IrF* → Ir* + F* on I-precovered Ir(111) (2.9 I/nm²) (1.03 nm² surface supercell) was studied in harmonic transition-state theory on r²SCAN+rVV10//rev-vdW-DF2 (remark: the same calculation in rev-vdW-DF2 missed its lab check on clean surfaces' barriers), where its log10 of the rate constant of the forward reaction in s⁻¹ at 200 °C equals -1.9, its log10 of the rate constant of the forward reaction in s⁻¹ at 300 °C equals 0.6, its log10 of the rate constant of the forward reaction in s⁻¹ at 400 °C equals 2.4 and its log10 of the reverse reaction rate per site in s⁻¹ at unit coverages and 300 °C equals 9.3. Within B3LYP-D4/C-PCM with no outer waters, [ScF(H2O)5]²⁺(aq) (octahedral, spin multiplicity 1) is found to have a length of the Sc–F bond of 1.888 angstrom, a shortest scandium–water bond length of 2.142 angstrom and a greatest scandium–oxygen bond length to an aqua ligand of 2.192 angstrom. Within detailed balance with unit sticking on r²SCAN+rVV10//rev-vdW-DF2, CH4/Mo(321) (remark: the same calculation in rev-vdW-DF2 missed its lab check on binding energies) is found to have a log10 k_des (s⁻¹) at 200 °C of 10.6, a log10 k_des (s⁻¹) at 300 °C of 11.1 and a log10 k_des (s⁻¹) at 400 °C of 11.4. Hf(NO3)4 adsorbed on a full inhibitor layer of acetylacetone (enol) (bound by Hacac → C5H7O2* + ½ H2; 2.7 per nm²), less one molecule per cell, on bare Cu(111) surface (1.48 nm² surface unit cell) was studied in rev-vdW-DF2//r²SCAN+rVV10 (remark: not checked against measurements), where its non-dissociative adsorption energy (negative if bound) equals -1.39 eV. tetragonal ZrO2 in P42/nmc with non-compensating O vacancies at 4.69% of the O sites (σ = 0, Zr32O61 supercell) was studied in r²SCAN+rVV10, where its average transverse effective charge Z*_T of Zr equals 5.31 e and its average transverse effective charge Z*_T of O equals -2.78 e. Within ωB97X-D3(BJ), the gas-phase formation of Rh(SiHCl2)(CO)2 and HCl from RhCl(CO)2 and SiH2Cl2 by silylation is found to have a new Rh–Si bond length in the first product of 2.26 angstrom, a Mayer's bond order for the new rhodium-silicon bond in the first-listed product of 0.86, a Hirshfeld partial charge on the Rh atom of the first product of 0.06 e, a r_H–Cl (new bond in product 2) of 1.28 angstrom and a H–Cl Mayer bond order in the second product (new bond) of 0.99. Within one-shot HSE06 on r²SCAN+rVV10 orbitals and geometries, a free-standing (111) slab of polar orthorhombic (Pca21) Hf0.5Zr0.5O2 with 8 cation layers (c as the polar axis, Hf layers alternating with Zr layers, each surface carrying 4 adsorbed H2O per 45 Å²) (remark: not checked against measurements; some molecules are loosely bound and turn easily; sensitive to the arrangement of H; the k-mesh can miss a band edge) is found to have an electron affinity from the bulk CBM at the positive polar surface of -0.48 eV and an EA (bulk band edge, negative polar face) of 3.85 eV. Within B2GP-PLYP-D3(BJ)//ωB97X-D3(BJ), cleavage of the BH2–SiH3 bond in gas-phase BH2(SiH3) (remark: not checked against measurements) is found to have a bond dissociation energy D_0 of 3.57 eV. CH4 on a GaN(0001) slab with NH2 on three out of four top Ga atoms and NH3 on the others (adsorbed without dissociation, 0.95/nm²) was studied in HSE06-D3//r²SCAN+rVV10 (remark: not checked against measurements; the slab has an unscreened polarization field), where its binding energy to the surface (negative if bound) equals -0.15 eV. A Zn atom (bonded to 4 O at 1.93 to 2.02 Å) in amorphous In-Ga-Zn-O (In:Ga:Zn = 2:1:1) (defect-free, melt-quenched sample 5) was studied in LAK on r²SCAN geometries (remark: such values missed their lab check; a learned potential made the glass), where its ⁶⁷Zn quadrupole coupling constant (C_Q) equals -18.2 MHz. Within ωB97X-D3(BJ), the abstraction TS for TiI4(g) + CH3(g) → TiI3(g) + CH3I(g) (on the doublet surface) is found to have a Ti-I distance (breaking bond) of 2.61 angstrom, a Ti–I Mayer BO (bond being broken) of 0.88, a r(C–I) for the bond being formed of 2.44 angstrom and a Mayer bond order of the incipient C···I bond of 0.56. Within transition-state theory on r²SCAN+rVV10, the reaction N-H* + Ru(EtCp)2 → N-Ru(EtCp)* + EtCpH (Ru(EtCp)2 = bis(ethylcyclopentadienyl)ruthenium) at a full inhibitor layer of benzotriazole (bound by benzotriazole + NH2* → C6H4N3* + NH3; 3.4 per nm²), less one molecule per cell, on a-Si3N4 with 4.3 NH2/nm² and 4.3 NH/nm² (1.16 nm² surface unit cell, gas-phase pressure of 10 Pa) (remark: not checked against measurements; its edge-sharing tetrahedra may be unusually reactive; one patch of a glass that a learned potential made; the slab has a lower form; with estimated vibrations) is found to have a 250 °C desorption rate constant of the gaseous product, as log10(k/s⁻¹) of 11.0 and a base-10 logarithm of the reactive sticking coefficient, 250 °C of -23.7. Within ωB97M-V//ωB97X-D3(BJ), the gas-phase DI channel e⁻ + SiH(OH)3 → 2e⁻ + Si(OH)3⁺ + H (remark: not checked against measurements) is found to have a thermodynamic energy threshold E_thr at 0 K of 10.75 eV. Within r²SCAN-D4//ωB97X-D3(BJ), the gas-phase dissociative electron attachment e⁻ + ZnEt(NiPr2) → Zn(NiPr2) + C2H5⁻ (remark: not checked against measurements) is found to have a thermodynamic energy threshold E_thr at 0 K of 3.21 eV. ZrCl4 on Ge(100)-(2×1) where every dimer carries one OH on one atom and one H on the other, the OH always on the same side of the row (adsorbed without dissociation, 0.78/nm²) was studied in r²SCAN+rVV10 (remark: not checked against measurements; at best metastable, as a reacted form is lower in r2SCAN+rVV10), where its binding energy to the surface (negative if bound) equals -1.63 eV. Within GGA-PBEsol, orthorhombic GePd (crystal structure from r2SCAN, cell edges b, a, c in order of increasing length) is found to have a ρ₀λ product along a (constant mean free path approximation) of 13.5 ×10⁻¹⁶ Ω m², a ρλ along the b axis at constant λ of 14.2 ×10⁻¹⁶ Ω m², a ρ₀λ product along c (constant mean free path approximation) of 19.5 ×10⁻¹⁶ Ω m² and a ρ×λ figure of merit (constant mean free path, from the isotropic average of the conductivity tensor) of 15.3 ×10⁻¹⁶ Ω m².